Calculated properties

perovskite CaFeO3 [Pnma] was studied in r²SCAN, where its lead of the lowest order, collinear or not, over parallel spins equals 0.0 meV per magnetic atom.